{"compound": "orthorhombic Hg2PbO4", "space_group": "Pbam, #55", "method": "r2SCAN", "volume [Å³ per atom]": 14.6}
{"compound": "Y2NS", "space_group": "R-3m", "method": "r2SCAN", "volume [Å³ per atom]": 17.7}
{"compound": "orthorhombic Zr3O3N2", "space_group": "Cmcm, #63", "method": "HSE06+D3", "volume [Å³ per atom]": 13.9}
{"compound": "Mg3MnTe4", "space_group": "Pmm2", "method": "r2SCAN", "volume [Å³ per atom]": 33.3}
{"compound": "orthorhombic Sc3SeS2", "space_group": "Immm, #71", "method": "r2SCAN", "volume [Å³ per atom]": 18.6}
{"compound": "orthorhombic Ni2ThP2", "space_group": "Pnma, #62", "method": "r2SCAN", "volume [Å³ per atom]": 15.8}
{"compound": "PdPtGe2", "space_group": "P21/m", "method": "r2SCAN", "volume [Å³ per atom]": 16.3}
{"compound": "Mg3CdSe4", "space_group": "Pmn21", "method": "r2SCAN+rVV10", "volume [Å³ per atom]": 26.6}